DFT results

r2SCAN run on 2H-WS2 (P63/mmc), C on S's site next to C on S's site, 2H polytype, at the measured lattice, charge 0, D3h symmetry, local vibrational mode: the highest of 5, shared by the defect's C and C, 2-fold degenerate finished: share of the mode's kinetic energy (on the other of the defect's two C) = 0.48, share of the mode's kinetic energy (on one of the defect's two C) = 0.47
r2SCAN run on wurtzite GaN (P63mc), Si on Ga's site next to interstitial F, charge 0, Cs symmetry, local vibrational mode: the 6th highest of 10 found about its light atoms, shared by the defect's F and Si, in a phonon gap (remark: further local modes may be missing) finished: share of the mode's kinetic energy (on the defect's F) = 0.37, share of the mode's kinetic energy (on the defect's Si) = 0.17, share of the mode's kinetic energy (on an N 1.84 Å from the defect's Si) = 0.09, share of the mode's kinetic energy (on an N 1.85 Å from the defect's Si) = 0.08, share of the mode's kinetic energy (on an N 1.83 Å from the defect's Si, the higher in share of 2 such) = 0.05, share of the mode's kinetic energy (on an N 1.83 Å from the defect's Si, the lower in share of 2 such) = 0.04
r2SCAN run on bixbyite In₂O₃, Mg_{In}-Si_{In}, charge 0, C1 symmetry, local vibrational mode: the 6th highest of 6 found about its light atoms, in a phonon gap (remark: the structure may be metastable in r2SCAN; further local modes may be missing; may lie within the host's longitudinal optical band) finished: share of the mode's kinetic energy (on an O 2.14 Å from the defect's Mg) = 0.04, share of the mode's kinetic energy (on an O 2.12 Å from the defect's Mg) = 0.04, share of the mode's kinetic energy (on an O 1.69 Å from the defect's Si, the lower in share of 2 such) = 0.03, share of the mode's kinetic energy (on an O 2.11 Å from the defect's Mg) = 0.02, share of the mode's kinetic energy (on an O 2.06 Å from the defect's Mg) = 0.02
r2SCAN run on OZn, Na_{Zn}-Liᵢ, charge 0, Cs symmetry, local vibrational mode: the highest of 2 (remark: the structure may be metastable in r2SCAN) finished: share of the mode's kinetic energy (on the defect's Li) = 0.62, share of the mode's kinetic energy (on an O 1.86 Å from the defect's Li, the higher in share of 2 such) = 0.15, share of the mode's kinetic energy (on an O 1.86 Å from the defect's Li, the lower in share of 2 such) = 0.13, angle of the motion from the c axis (for the defect's Li) = 90 degrees
r2SCAN run on α-Al₂O₃ (R3̄c), C_{Al}-Ga_{Al}, charge +3, C1 symmetry, local vibrational mode: the highest of 3 finished: share of the mode's kinetic energy (on the defect's C) = 0.75, share of the mode's kinetic energy (on an O 1.29 Å from the defect's C) = 0.15, share of the mode's kinetic energy (on an O 1.30 Å from the defect's C) = 0.07, angle of the motion from the c axis (for the defect's C) = 89 degrees
r2SCAN run on cubic O₃Y₂, Si_{Y}-Hᵢ, charge 0, C3 symmetry, local vibrational mode: the 4th highest of 4 (remark: the structure may be metastable in r2SCAN) finished: share of the mode's kinetic energy (on an O 1.68 Å from the defect's Si, the highest in share of 3 such) = 0.28, share of the mode's kinetic energy (on an O 1.68 Å from the defect's Si, the 2nd highest in share of 3 such) = 0.28, share of the mode's kinetic energy (on an O 1.68 Å from the defect's Si, the 3rd highest in share of 3 such) = 0.27, share of the mode's kinetic energy (on the defect's Si) = 0.15
r2SCAN run on Ge, Al_{Ge}-Oᵢ, at the measured lattice, charge -1, Cs symmetry, local vibrational mode: the 3rd highest of 4, mainly a stretch of Ge-Al (remark: less sure, as it changed much with one k-point) finished: share of the mode's kinetic energy (on the defect's Al) = 0.74, share of the mode's kinetic energy (on a Ge 2.41 Å from the defect's Al) = 0.17, share of the mode's kinetic energy (on a Ge 2.42 Å from the defect's Al, the higher in share of 2 such) = 0.03, share of the mode's kinetic energy (on a Ge 2.42 Å from the defect's Al, the lower in share of 2 such) = 0.02, angle of the motion from a ⟨111⟩ direction (for the defect's Al) = 4 degrees
r2SCAN run on 4H-CSi, B_{Si}-B_{Si}, 4H polytype, charge -1, C1 symmetry, local vibrational mode: the 3rd highest of 5, mostly of atoms other than the defect's B and B, in a phonon gap finished: share of the mode's kinetic energy (on the defect's B with the shorter distance to its nearest C) = 0.03